Ag2CeBa2Se5 (C2/m, no. 12) by hybrid DFT (HSE06) → calculated band gap 1.21 eV
ScGa5 (Cmmm) by DFT (r2SCAN) → CIELAB lightness 90, redness (a*) 0.00, CIE b* 1, chroma C* 1
ordered Ba0.5Sr0.5PtGa2 (Amm2, no. 38) by DFT (r2SCAN) → bulk modulus B 64 GPa
Ga3Ni (Pnma, no. 62) by DFT (r2SCAN) → average Bader volume of Ni 13.6 Å³, average Bader volume of Ga 15.0 Å³
RbCuPuCl5 (C2/c) by r2SCAN+rVV10 → saturation magnetic polarisation Js 0.25 T
CuDy2RbSeS3 (Cmcm, no. 63) by DFT (r2SCAN) (remark: 4f levels left out) → energy above the hull (EAH) 7 meV atom⁻¹, density 5.61 g/cm3
Ta2K3AsS11 (Cc, no. 9) by r2SCAN shifted to the HSE06 gap → refractive index along the b axis at 589 nm 2.40, refractive index at 46° from [001] at a wavelength of 589 nm 2.46, n(589 nm) at 36° from the a axis 2.69
TiCoLi4O6 (C2, no. 5) by r2SCAN+U → energy above the hull (EAH) 17 meV atom⁻¹, density 3.79 g/cm3
CaCr4P4O16 (P1, no. 1) by r2SCAN+U → elastic stiffness constant C45 -0.4 GPa, elastic stiffness constant C46 -8.6 GPa, elastic stiffness constant C56 7.1 GPa
C8H12B2N4O5 (P21212, no. 18) by r2SCAN + SOC → spin splitting ΔEVB 0.00 meV, spin-orbit-induced spin splitting in the conduction band 0.00 meV
MgEuNa2Sb2 (Pmc21, no. 26) by hybrid DFT (HSE06) → calculated smallest direct band-gap energy Eg,dir 1.01 eV
WGaInO6 (P-31c, no. 163) by DFT (r2SCAN) → mean net atomic charge of In from Bader analysis 2.08 e, mean net atomic charge of Ga from Bader analysis 2.04 e, mean net atomic charge of W from Bader analysis 3.17 e, mean net atomic charge of O from Bader analysis -1.21 e
Gd2Rh5B4 (Fmmm) by DFT (r2SCAN) → plasma energy ħω_p 2.86 eV, square root of the mean-square Fermi velocity 3.93 ×10⁵ m/s, λ × ρ0 25.7 ×10⁻¹⁶ Ω m², smallest intraband plasma frequency 2.43 eV, ωp,max 3.54 eV, ρλ product along the best axis 17.6 ×10⁻¹⁶ Ω m²
TaV4W3 (Pmmm) by DFT (r2SCAN) → calculated band gap including spin-orbit coupling 0.00 eV
calcium orthogermanate (Fddd, no. 70) by r2SCAN shifted to the HSE06 gap → refractive index at 589 nm for light polarized along a 1.76, refractive index along the b axis at 589 nm 1.77, refractive index nc at 589 nm 1.75
MnCs3H6 (Fm-3m, no. 225) by DFT (r2SCAN) → unscreened Drude plasma frequency ħω_p 1.79 eV, lowest plasmon energy 1.20 eV, width of the transparency window above the plasmon 2.35 eV, fraction of incident sunlight absorbed by an opaque specimen 77 %, light transmittance τv of a 10 nm layer 95 %, mean imaginary part of the interband dielectric function from 800 to 2500 nm 1.6